{"formula": "SbSeS", "sg": "C2/m, no. 12", "case": "at 0.5 GPa", "xc": "revPBE+D3(BJ)", "calculated lowest direct bandgap [eV]": 0.746}